Computed values

crystal & space group & case & experiment & method & result \\
\hline
Ti-Mo compound TiMo5 & P4/mmm & -2% uniaxial deformation along [100] & - & CHGNet 0.3.0 (machine-learned potential) & average volume per atom 15.8 Å3/atom \\
cubic BaZrO3 & Pm-3m & -2.25% biaxial strain in the (001) plane, other dimensions held & unstrained BaZrO3 (cubic perovskite, Pm-3m): static permittivity = 43 & PBE & static dielectric constant 57.1 \\